Within PET-OMat-S (machine-learned potential), Al1 Ti5 Zn4(110) (P4/mmm) (film thickness 5.9 Å) is found to have a surface energy of 1.60 J/m².
Within PET-OMAD-S (machine-learned potential), Ca1 Sr5 Zn4(101) (P4/mmm) (film thickness 11.3 Å) is found to have a surface energy of 0.59 J/m².
Within HSE06, Ir2 Mg1 Sc3(110) (P4/mmm) (film thickness 6.6 Å) (remark: doubtful: it includes the strain energy of another functional's geometry) is found to have a surface energy of 1.54 J/m².
The (100) surface of TiVC (I-4m2) (8.2 Å film) was studied in r²SCAN, where its surface energy equals 2.13 J/m².
Within PET-OMat-S (machine-learned potential), Au1 Hf4 S8(001) (F4̄3m) (film thickness 10.4 Å) is found to have a surface energy of 0.28 J/m².
Au2 Sb2 Sn1(0001) (R3̄m) (film thickness 8.0 Å) was studied in PBEsol, where its surface energy equals 0.75 J/m².
Within GAM, Cu1 Ni2 Ru1(112̄0) (R3m) (film thickness 5.1 Å) (remark: doubtful: it includes the strain energy of another functional's geometry) is found to have a surface energy of 2.25 J/m².
Within HISS, Cu1 Te2 Ti6(101̄0) (P6̄2m) (film thickness 12.2 Å) (remark: doubtful: it includes the strain energy of another functional's geometry) is found to have a surface energy of 1.58 J/m².
Within HSE06, Al6 Fe1 Ge2(101̄0) (P6̄2m) (film thickness 17.5 Å) (remark: doubtful: it includes the strain energy of another functional's geometry) is found to have a surface energy of 0.72 J/m².
Al2 O6 Pb1 Ti1(001) (C2/c) (film thickness 11.1 Å) was studied in HSE06, where its surface energy equals 0.97 J/m².
Within WC, the (11-20) surface of ZnAlSbTe (R3m) (8.7 Å film) (remark: doubtful: it includes the strain energy of another functional's geometry) is found to have a surface energy of 0.47 J/m².
Within r2SCAN+rVV10, Ca1 Zn1(110) (Pm3̄m) (film thickness 15.3 Å) is found to have a surface energy of 0.83 J/m².
Within PBEsol, Ge6 Nb1 Ti2(001) (C222) (film thickness 20.2 Å) is found to have a surface energy of 1.80 J/m².
Within PBEsol, Sc3 Se1 Te1(010) (P2₁/m) (film thickness 7.8 Å) is found to have a surface energy of 1.11 J/m².
Within r²SCAN, Co3 Fe3 Ni1(110) (I4mm) (film thickness 6.9 Å) is found to have a surface energy of 2.50 J/m².
Co3 Fe4 Ni2 Pt1(010) (Amm2) (film thickness 5.4 Å) was studied in MACE-MPA-0 (machine-learned potential), where its surface energy equals 2.26 J/m².
Within MACE-MPA-0 (machine-learned potential), Co1 Ge1 W1(101̄0) (P6̄2m) (film thickness 20.7 Å) is found to have a surface energy of 2.31 J/m².
Cr1 Nb1 Si1(101̄0) (P6̄2m) (film thickness 11.4 Å) was studied in HSEsol (remark: doubtful: it includes the strain energy of another functional's geometry), where its surface energy equals 2.37 J/m².
Within HSEsol, the (101) surface of CaIr2Zn4 (I4/mmm) (8.2 Å film) (remark: doubtful: it includes the strain energy of another functional's geometry) is found to have a surface energy of 1.61 J/m².
Within MACE-MPA-0 (machine-learned potential), Co3 V1(311) (Pm3̄m) (film thickness 5.2 Å) is found to have a surface energy of 2.92 J/m².
Within vdW-DF3-opt1, the (110) surface of Zr5AgIn4 (P4/mmm) (8.8 Å film) (remark: doubtful: it includes the strain energy of another functional's geometry) is found to have a surface energy of 1.54 J/m².
In experiments on Sn (phase not stated), the mean surface energy is 0.685 J/m² (at high temperature, zero creep). The (11-20) surface of hcp Sn (P63/mmc) (8.4 Å film) was studied in r²SCAN, where its surface energy equals 0.31 J/m².
Within HISS, the (100) surface of RbBi2Br7 (P-1) (14.7 Å film) (remark: doubtful: it includes the strain energy of another functional's geometry) is found to have a surface energy of 0.14 J/m².
Within BLYP, Al4 Co5 Ta1(110) (P4/mmm) (film thickness 7.9 Å) (remark: doubtful: it includes the strain energy of another functional's geometry) is found to have a surface energy of 1.68 J/m².
Within PBEsol, Mg3 S5 Se1 Zn3(010) (Cm) (film thickness 5.9 Å) is found to have a surface energy of 0.60 J/m².
Within r²SCAN, the (010) surface of IrTe5 (C2/m) (10.2 Å film) is found to have a surface energy of 0.56 J/m².
Mo2 V5(100) (C2/m) (film thickness 4.5 Å) was studied in r2SCAN+SOC (remark: doubtful: it includes the strain energy of another functional's geometry), where its surface energy equals 3.08 J/m².
Ge1 O4 Sr2(010) (P2₁/m) (film thickness 14.6 Å) was studied in r²SCAN, where its surface energy equals 0.62 J/m².
Within r2SCAN+SOC, the (100) surface of Hf2Nb3C2N3 (C2/m) (13.8 Å film) (remark: doubtful: it includes the strain energy of another functional's geometry) is found to have a surface energy of 3.70 J/m².
Within PBEsol+D3(BJ), Bi1 In3 Se1(100) (P2₁/m) (film thickness 13.0 Å) (remark: doubtful: it includes the strain energy of another functional's geometry) is found to have a surface energy of 0.77 J/m².
Within r²SCAN, Ag2 In1 Mg2(100) (P4/mbm) (film thickness 7.5 Å) is found to have a surface energy of 0.88 J/m².
Within PET-OMat-S (machine-learned potential), the (100) surface of La4RuIr (Cmmm) (9.4 Å film) is found to have a surface energy of 0.54 J/m².